First-principles data

1. AlSn in #187, -3% strain applied along the [0001] axis: PBE density of electronic states g(E) within roughly 0.2 eV on either side of the Fermi level 0.379 states/eV per atom, uniaxial stress σ (positive in tension) -3.032 GPa
2. BaSrCu₂O₄ in #38, -1.6% strain applied along the [100] axis: PBEsol density of electronic states g(E) within roughly 0.2 eV on either side of the Fermi level 0.180 states/eV per atom
3. Ti₄ZnSnN₂ in #187, biaxial ε∥ = +0.5%, (0001) plane: optB86b-vdW density of electronic states g(E) within roughly 0.2 eV on either side of the Fermi level 0.599 states/eV per atom, ΔE vs. the undeformed cell 0.453 meV per atom, average in-plane normal stress (+ tensile, − compressive) 1.299 GPa
4. MoNbN₂ in #123: PBE density of electronic states g(E) within roughly 0.2 eV on either side of the Fermi level 0.661 states/eV per atom, mean magnitude of the group velocity on the Fermi surface 5.289 10⁵ m/s
5. VNbO₄ in #65: r²SCAN density of electronic states g(E) within roughly 0.2 eV on either side of the Fermi level 0.406 states/eV per atom, near-EF spin polarization 81.92 %, maximum local spin moment 1.328 μ_B
6. Ti₃HfCAs₃ in #160: PBE density of electronic states g(E) within roughly 0.2 eV on either side of the Fermi level 0.548 states/eV per atom
7. B19 TiPt in Pmma: PBE density of electronic states g(E) within roughly 0.2 eV on either side of the Fermi level 0.976 states/eV per atom, mean magnitude of the group velocity on the Fermi surface 3.438 10⁵ m/s
8. Al₂AsN in #123, -4.5% axial strain along [100] at fixed cross-section: PBE+D3(BJ) density of electronic states g(E) within roughly 0.2 eV on either side of the Fermi level 0.137 states/eV per atom, ΔE vs. the undeformed cell 21.55 meV per atom, uniaxial stress σ (positive in tension) -12.54 GPa
9. Sr₂PdZnSi₆ in #8, at p = 5 GPa: rVV10 density of electronic states g(E) within roughly 0.2 eV on either side of the Fermi level 0.228 states/eV per atom
10. Pd2Au3Ag in C2/m: WC density of electronic states g(E) within roughly 0.2 eV on either side of the Fermi level 0.352 states/eV per atom
11. SbI₂ in #139: vdW-DF-cx density of electronic states g(E) within roughly 0.2 eV on either side of the Fermi level 0.578 states/eV per atom, mean magnitude of the group velocity on the Fermi surface 5.468 10⁵ m/s, Drude ħω_p (rms average over x, y and z) 3.998 eV, in-plane Drude plasma frequency 4.427 eV, Drude plasma energy ħω_p along the c axis 2.959 eV, direction-averaged ρλ 18.04 10⁻¹⁶ Ω m²
12. TiNb₂CN₂ in #187: LDA density of electronic states g(E) within roughly 0.2 eV on either side of the Fermi level 0.675 states/eV per atom
13. delta1-molybdenum mononitride, +1% strain applied along the [11̄00] axis: AM05 density of electronic states g(E) within roughly 0.2 eV on either side of the Fermi level 0.536 states/eV per atom, mean magnitude of the group velocity on the Fermi surface 6.333 10⁵ m/s
14. Ag₅CuSn₂ in #6, biaxial ε∥ = +1.6%, (001) plane: r²SCAN density of electronic states g(E) within roughly 0.2 eV on either side of the Fermi level 0.271 states/eV per atom, ΔE vs. the undeformed cell 2.701 meV per atom, average in-plane normal stress (+ tensile, − compressive) 1.468 GPa
15. rock-salt zirconium nitride: LDA density of electronic states g(E) within roughly 0.2 eV on either side of the Fermi level 0.332 states/eV per atom, mean magnitude of the group velocity on the Fermi surface 10.22 10⁵ m/s
16. RuCoSi₄ in #166: LDA density of electronic states g(E) within roughly 0.2 eV on either side of the Fermi level 0.344 states/eV per atom
17. Zn₂FeSi in #225: LDA (remark: not the ground state) density of electronic states g(E) within roughly 0.2 eV on either side of the Fermi level 0.785 states/eV per atom, mean magnitude of the group velocity on the Fermi surface 3.206 10⁵ m/s, near-EF spin polarization -45.78 %, maximum local spin moment 1.226 μ_B
18. YMo₄N₅ in #123, +3% strain applied along the [001] axis: PBE density of electronic states g(E) within roughly 0.2 eV on either side of the Fermi level 0.759 states/eV per atom
19. Li₂Cu in #160: PBE (remark: doubtful) density of electronic states g(E) within roughly 0.2 eV on either side of the Fermi level 0.362 states/eV per atom
20. K2PbCuI6 in Fm-3m: PBEsol (remark: doubtful) density of electronic states g(E) within roughly 0.2 eV on either side of the Fermi level 0.289 states/eV per atom
21. Cd₂PbP₂ in #115, fixed Mg₂PbP₂ cell: SCAN density of electronic states g(E) within roughly 0.2 eV on either side of the Fermi level 0.419 states/eV per atom
22. LaNiSi in #109: WC density of electronic states g(E) within roughly 0.2 eV on either side of the Fermi level 0.779 states/eV per atom
23. indium bismuthide (InBi) in #225: r²SCAN density of electronic states g(E) within roughly 0.2 eV on either side of the Fermi level 0.620 states/eV per atom, mean magnitude of the group velocity on the Fermi surface 10.92 10⁵ m/s
24. CaF2-type cobalt disilicide: PW91 density of electronic states g(E) within roughly 0.2 eV on either side of the Fermi level 0.350 states/eV per atom, mean magnitude of the group velocity on the Fermi surface 7.366 10⁵ m/s